Simulation summary

| Compound | Space group | Theory | Result | lab value |
|---|---|---|---|---|
| Cs2LiLuF6 | Fm-3m | PBE | magnetic moment 0.00 μ_B/atom | - |
| MgSO4 | P21/c | r²SCAN | formation energy from the elements -2.10 eV/atom | MgSO4 (phase not stated): formation enthalpy -1261.2 kJ/mol (298 K) |
| Ca2ThSi6 | P-3m1 | r²SCAN | average volume per atom 22.3 A^3/atom | - |
| Y<sub>3</sub>CuGeSe<sub>7</sub> | P6<sub>3</sub> | HSE06 | magnetic moment 0.00 μ_B/atom | - |
| KAcTc<sub>2</sub>O<sub>6</sub> | Fm-3m | r²SCAN+rVV10 | formation energy from the elements -2.38 eV/atom | - |
| KCo<sub>4</sub>Be<sub>2</sub>As<sub>2</sub> | P4/mmm | r²SCAN | maximum atomic magnetic moment μ<sub>max</sub> 1.04 Bohr magnetons; μ_0M_s 0.00 T; magnitude of the spin polarization at the Fermi level 0.0 %; energetic preference for ferromagnetism over the lowest-lying alternative ordering -18 meV per magnetic atom | - |
| K2CuGaCl6 | Fm-3m | r²SCAN+rVV10 | formation energy from the elements -1.60 eV/atom | - |
| KNaV<sub>2</sub>O<sub>6</sub> | C2/c | r²SCAN | modulus of elasticity in shear 21 GPa; modulus of elasticity 54 GPa | - |
| CoScF6 | P21/c | r²SCAN+U | formation energy from the elements -3.19 eV/atom | - |
| MgMn<sub>2</sub>Cl<sub>6</sub> | Pnnm | r²SCAN+U | maximum atomic magnetic moment μ<sub>max</sub> 4.50 Bohr magnetons; μ_0M_s 0.00 T; energetic preference for ferromagnetism over the lowest-lying alternative ordering -15 meV per magnetic atom | - |
| LiCaAlF<sub>6</sub> | R3 | DD-r²SCANH | minimum direct energy gap less the fundamental gap with the dielectric-dependent hybrid DD-r²SCANH 0.03 eV | - |
| Ba<sub>2</sub>BiScO<sub>6</sub> | Fm-3m | HSE06 | calculated VBM–CBM gap 3.47 eV | - |